First-principles data

crystal; space group; case; method; remark; result
CuAl; C2/m; rearranged defect that began as H on Al's site, begun on the 4i Al site whose nearest neighbor is Cu at 2.50 Å, cell with β = 125°; PBEsol; "not checked against measurements; a host atom left its site as it relaxed"; "defect formation energy relative to the lowest-energy H site at the Cu-rich limit where a native defect becomes spontaneous 0.85 eV; defect formation energy relative to the lowest-energy H site at the Al-rich limit where a native defect becomes spontaneous 1.47 eV; E_f − E_f,min for H sites at mid-range chemical potentials 1.08 eV"
hydroxylated (-111)-oriented monoclinic HfO₂ surface with 2.3 × 10¹⁴ terminal and 2.3 × 10¹⁴ bridging OH per cm²; -; "band of the antisymmetric Si-C stretch of CH3 bonded to Si (mixed with the rock of CH3 bonded to Si; 2 modes per cell) at the reacting site after the step O-H* + SiMe3Cl → O-SiMe3* + HCl, in-plane cell area of 1.3 nm²"; rev-vdW-DF2; "such values missed their lab check in r2SCAN+rVV10; the product may have lower forms"; intensity-weighted average harmonic wavenumber 665 cm^-1